First-principles data

compound, space group, theory, volume per atom [A^3/atom]
IrBe2Al, Fm-3m, r2SCAN+rVV10, 10.9
ScInO, R-3m, r2SCAN, 17.7
S18 Sc17 Se18 Sn1, P-1, r2SCAN, 21.6
BiNb3O10, P-1, r2SCAN, 12.4
Au4 Pt5, I4/mmm, r2SCAN, 16.2
CsNb4O10, C2/m, r2SCAN, 16.8
Ir1 Ti2 Tl1, I4/mmm, r2SCAN, 18.0
Ga2 Hg3 S6, P21, r2SCAN, 23.8
Ir2 Li1 Te4, R-3m, r2SCAN+rVV10, 23.3
Al3 Mn2, I4/mmm, r2SCAN, 14.2
La6Rh5, P-31m, r2SCAN, 26.9
Bi15 Ni25 S16, Pm, r2SCAN+rVV10, 18.0